RPBE//rev-vdW-DF2 predicts that AlH3(N(CH3)3) adsorbed on Al-terminated Al3Ti(110) precovered with 15.0 F per nm² (1.4 nm² cell) (remark: the same calculation in rev-vdW-DF2 missed its lab check on clean surfaces; the surface itself rearranges; the layer rearranges into a lower form than its reference; an adsorbed state may be short-lived; it may split as it lands; may include a further rebuilding of the surface) has an adsorbate binding energy (negative = attractive) of -0.21 eV.
optB88-vdW//rev-vdW-DF2 gives atomic I coadsorbed with 6.9 preadsorbed Cl atoms per nm² on Ru(0001) (A = 1.02 nm²) (remark: the same calculation in rev-vdW-DF2 missed its lab check on clean surfaces) an adsorbate binding energy (negative = attractive) of -2.30 eV and a ΔE_ads relative to the clean surface (positive = weaker adsorption) of 1.30 eV.
HSE06-D3//r2SCAN+rVV10 gives SiMe4 adsorbed on Si0.5Ge0.5(100), with OH on each dimer's Si and H on its Ge, on alternate sides of the row (coverage 0.82 per nm², intact) (remark: not checked against measurements; one random arrangement of the alloy) an electronic adsorption energy ΔE_ads, exothermic negative of -0.48 eV.
ωB97M-V//r2SCAN+rVV10 gives SiH2(NHtBu)2 adsorbed on bare β-Si3N4(0001) (undissociated, 0.67 molecules/nm²) (remark: not checked against measurements; partly dissociated, with a bond stretched by over 18%; the surface is metastable, as it has a lower form; at best metastable, as a reacted form is lower in r2SCAN+rVV10) an electronic adsorption energy ΔE_ads, exothermic negative of -5.87 eV.
r2SCAN+rVV10//rev-vdW-DF2 gives adsorbed atomic Br on Al-terminated Al3Ta(110) precovered with 2.9 × 10¹⁴ I atoms/cm² (A = 1.4 nm²) (remark: the same calculation in rev-vdW-DF2 missed its lab check on clean surfaces) an adsorbate binding energy (negative = attractive) of -3.22 eV and a ΔE_ads relative to the clean surface (positive = weaker adsorption) of 0.24 eV.
ωB97M-V//r2SCAN+rVV10 gives Ti(OMe)4 adsorbed on bare monoclinic ZrO2(-111) (undissociated, 0.75 molecules/nm²) (remark: not checked against measurements; counts from the monomer, though the vapour can be largely dimers) an electronic adsorption energy ΔE_ads, exothermic negative of -3.88 eV.
rev-vdW-DF2 predicts that SiH2Cl2 adsorbed on Si-terminated MnP-type RhSi(011) (axes b < a < c) precovered with 20.2 Rh per nm² (1.58 nm² cell) (remark: this method missed its lab check on clean surfaces; an adsorbed state may be short-lived; it may split as it lands) has an adsorbate binding energy (negative = attractive) of -0.88 eV.
HSE06-D3//r2SCAN+rVV10 gives pyridine adsorbed on bare amorphous HfO2 (coverage 0.84 per nm², intact) (remark: not checked against measurements; one small patch, and a learned potential made the glass) an electronic adsorption energy ΔE_ads, exothermic negative of -1.95 eV.
HSE06-D3//r2SCAN+rVV10 gives acetic acid adsorbed on bare Ge(111), with adatoms and rest atoms (2×2) (undissociated, 0.60 molecules/nm²) (remark: the same calculation in r2SCAN+rVV10 missed its lab check; at best metastable, as a reacted form is lower in r2SCAN+rVV10) an electronic adsorption energy ΔE_ads, exothermic negative of -0.51 eV.
rev-vdW-DF2 predicts that Ni(iPr-amd)2 adsorbed on Ni/Si-terminated NiSi(111) precovered with 2.6 H per nm² (1.54 nm² cell, iPr-amd: N,N'-diisopropylacetamidinate) (remark: this method missed its lab check on clean surfaces; the layer rearranges into a higher form than its reference, and a lower one may exist) has an adsorbate binding energy (negative = attractive) of -3.51 eV.
optB88-vdW//rev-vdW-DF2 gives CH3C(O)CHCCH2 adsorbed on Si-terminated IrSi(011) (axes b < a < c) precovered with 2.5 OH per nm² (1.57 nm² cell) (remark: the same calculation in rev-vdW-DF2 missed its lab check on clean surfaces) an adsorbate binding energy (negative = attractive) of -2.89 eV and a ΔE_ads relative to the clean surface (positive = weaker adsorption) of -0.04 eV.
r2SCAN+rVV10 gives HCOOH on an initially clean (110) surface of GaAs (undissociated, 0.74 molecules/nm²) (remark: this method missed its lab check) an electronic adsorption energy ΔE_ads, exothermic negative of -0.92 eV.
optB88-vdW//rev-vdW-DF2 gives NO adsorbed on Ir(111) precovered with 2.5 Me-amd per nm² (1.61 nm² cell, Me-amd: N,N'-dimethylacetamidinate) (remark: the same calculation in rev-vdW-DF2 missed its lab check on clean surfaces) an adsorbate binding energy (negative = attractive) of -2.43 eV.
rev-vdW-DF2 predicts that CoCp2 adsorbed on Co/Si-terminated CoSi(100) precovered with 3.8 I per nm² (1.56 nm² cell) (remark: this method missed its lab check on clean surfaces; the search may have missed a lower arrangement of the layer) has an adsorbate binding energy (negative = attractive) of -2.23 eV and a ΔE_ads relative to the clean surface (positive = weaker adsorption) of -0.83 eV.
optB88-vdW//rev-vdW-DF2 gives NH3 on C6H6-precovered Mo(321) (1.2 C6H6/nm²) (A = 1.67 nm²) (remark: the same calculation in rev-vdW-DF2 missed its lab check on clean surfaces) an adsorbate binding energy (negative = attractive) of -1.10 eV.
r2SCAN+rVV10//rev-vdW-DF2 gives CH3OH adsorbed on the Rh(111) surface with 1.3 preadsorbed acetylacetonate ligands per nm² (1.57 nm² cell, acac: acetylacetonate) (remark: the same calculation in rev-vdW-DF2 missed its lab check on clean surfaces; the slab's lower magnetic state isn't used) an adsorbate binding energy (negative = attractive) of -1.01 eV.
rev-vdW-DF2 gives adsorbed H2 on Al/Ru-terminated RuAl(110) (remark: this method missed its lab check) an adsorbate binding energy (negative = attractive) of -0.78 eV.
r2SCAN+rVV10//rev-vdW-DF2 gives adsorbed atomic I on Si-terminated TaSi2(10-12) precovered with 7.9 × 10¹⁴ Br atoms/cm² (A = 1.53 nm²) (remark: the same calculation in rev-vdW-DF2 missed its lab check on clean surfaces; the surface itself rearranges; the layer rearranges into a higher form than its reference, and a lower one may exist; an adsorbed state may be short-lived; the layer has a lower arrangement that the search missed; may include a further rebuilding of the surface) an adsorbate binding energy (negative = attractive) of -1.72 eV and a ΔE_ads relative to the clean surface (positive = weaker adsorption) of 1.09 eV.
RPBE//rev-vdW-DF2 predicts that CH3CCH adsorbed on Al/Cu-terminated θ-CuAl2(101) (remark: the same calculation in rev-vdW-DF2 missed its lab check) has an adsorbate binding energy (negative = attractive) of -1.22 eV and a formation energy relative to CH4(g) and H2(g) of 3.75 eV.
r2SCAN+rVV10 predicts that RuCp2 adsorbed on Si(100)-(2×1), with one Br on each dimer atom (undissociated, 0.85 molecules/nm²) (remark: not checked against measurements) has an electronic adsorption energy ΔE_ads, exothermic negative of -0.63 eV.
rev-vdW-DF2 predicts that Al(CH3)3(ads) on (Al,Ir)-terminated IrAl(110) with Cl preadsorbed at 7.8 nm⁻² (A = 1.02 nm²) (remark: this method missed its lab check on clean surfaces; the layer rearranges into a higher form than its reference, and a lower one may exist; it may split as it lands) has an adsorbate binding energy (negative = attractive) of -0.87 eV.
r2SCAN+rVV10//rev-vdW-DF2 gives SiH4 adsorbed on the CO-precovered Si-terminated Mo3Si(110) surface (3.0 CO/nm²) (A = 1.35 nm²) (remark: the same calculation in rev-vdW-DF2 missed its lab check on clean surfaces) an adsorbate binding energy (negative = attractive) of -1.51 eV and a ΔE_ads relative to the clean surface (positive = weaker adsorption) of 0.01 eV.
rev-vdW-DF2 gives OH adsorbed on bare RuO2(110) (coverage 0.85 per nm², intact) (remark: the same calculation in r2SCAN+rVV10 missed its lab check) an electronic adsorption energy ΔE_ads, exothermic negative of -3.08 eV.
optB88-vdW//rev-vdW-DF2 gives SiH2I2 on silicon-terminated tetragonal MoSi2(112) with a pre-existing C6H6 coverage of 1.8 per nm² (A = 1.65 nm²) (remark: the same calculation in rev-vdW-DF2 missed its lab check on clean surfaces) an adsorbate binding energy (negative = attractive) of -0.85 eV.